First-principles data

| formula | system | functional | remark | result |
|---|---|---|---|---|
| bare Co(0001) | reaction C4H7O* + H2O → butanal + OH* at a full inhibitor layer of butanal (bound by butanal → C4H7O* + ½ H2; 6.1 per nm²), 1.47 nm² cell | r2SCAN+rVV10 | this method missed its lab check on layers' densities and losses | reaction energy from the separated reactants to the adsorbed products 0.09 eV; E(separated products) − E(separated reactants), with the surface annealed 0.04 eV |
| clean W(110) | MoOF4 adsorbed on a full inhibitor layer of aniline (bound by aniline → C6H6N* + ½ H2; 2.7 per nm²), less one molecule per cell,, 1.48 nm² slab cell, gas phase at 10 Pa | transition-state theory on optB88-vdW//r2SCAN+rVV10 | not checked against measurements; with estimated vibrations | log10(θ) at adsorption-desorption equilibrium for the intact molecule, 400 °C, reactions ignored 0.0 |